DFT results

At the r2SCAN meta-GGA level, the V-Co-Ni compound V₂Co₄Ni₃ (C2/m, No. 12) shows an elastic stiffness constant C44 of 149 GPa, an elastic stiffness constant C55 of 79.1 GPa, an elastic stiffness constant C66 of 152 GPa, an elastic stiffness constant C15 of 54.3 GPa, an elastic stiffness constant C25 of -5.2 GPa and an elastic stiffness constant C35 of -44.9 GPa.